First-principles data

| crystal | functional | remark | decadic logarithm of the forward rate coefficient in s⁻¹ at 200 °C | decadic logarithm of the forward rate coefficient in s⁻¹ at 300 °C | decadic logarithm of the forward rate coefficient in s⁻¹ at 400 °C | log10 of the backward rate constant in site⁻¹ s⁻¹ at 300 °C and unit coverages |
|---|---|---|---|---|---|---|
| splitting of SiHOH* into co-products OH* and SiH* on the (101̄5) face of ruthenium | harmonic transition-state theory on rev-vdW-DF2 | this method missed its lab check on barriers; the barrier may be far too high, as the path may not begin at the reactant's lowest pose | 4.4 | 5.8 | 6.7 | -0.3 |